{"formula": "MoTi3C4 (11-20) surface", "sg": "R-3m", "case": "7.6 Å thick layer", "xc": "rev-vdW-DF2", "electron work function [eV]": 4.15}
{"formula": "SnSc4SbTe2", "sg": "P2/m", "xc": "DFT-r2SCAN", "heat of formation [eV atom⁻¹]": -1.16}
{"formula": "Heusler FeCo2Si", "case": "Pt substituting for Fe (Pt(Fe)), with 12.5% platinum", "xc": "r2SCAN+rVV10", "DOS near EF (about ±0.4 eV) [states/eV per atom]": 0.334, "spin polarization near the Fermi level [%]": -13.07, "net spin magnetisation per cell [Bohr magnetons]": 44.13, "largest on-site spin moment [Bohr magnetons]": 3.123}
{"formula": "ZnCd2S2Te", "sg": "Imm2", "xc": "r2SCAN+D4+SOC", "me* [m_0]": 0.13}
{"formula": "ScTa4Fe5", "sg": "P4/mmm", "xc": "PET-OMat-S (machine-learned potential)", "bulk modulus [GPa]": 181}
{"formula": "Al6CrHf", "sg": "P4/mmm", "case": "neutral Cr vacancy defect (Vac(Cr)), 32-atom host supercell, chemical potentials taken from the elemental phases", "xc": "DFT-PBEsol", "formation enthalpy [eV]": 1.13}
{"formula": "HfPd5Cu2", "sg": "I4/mmm", "case": "(100) surface, 4.0 Å film", "xc": "PET-OMat-S (machine-learned potential)", "γ_surf [J/m²]": 1.61}
{"formula": "Sn2Rh2Sr", "sg": "Cmme", "case": "Sb substituting for Sn (Sb(Sn)) (5-fold site), sublattice concentration 1/12", "xc": "DFT-PBEsol", "DOS near EF (about ±0.4 eV) [states/eV per atom]": 0.598}
{"formula": "GaIn3SbAs3", "sg": "Pm", "xc": "PET-MAD-S 1.6 (machine-learned potential)", "cell volume per atom [Å³ per atom]": 28.8}
{"formula": "AlFe3", "sg": "Immm", "xc": "DFT-PBEsol", "aggregate compressional wave velocity VP [km s⁻¹]": 6.511, "vt (polycrystal) [km s⁻¹]": 3.480, "Debye temperature (elastic) [K]": 515.0}
{"formula": "CdCaI4", "sg": "C2/m", "case": "Br substituting for I (Br(I)) (next to 1 Ca and 2 Cd), sublattice concentration 1/24", "xc": "N12-SX", "calculated widest DOS gap near the Fermi level EF [eV]": 3.297, "calculated E_LUMO − E_HOMO [eV]": 3.297}
{"formula": "CuFe2Hf3", "sg": "P4/mmm", "xc": "DFT-PBEsol", "remark": "without LO-TO splitting", "highest optical phonon frequency at Γ [cm⁻¹]": 237}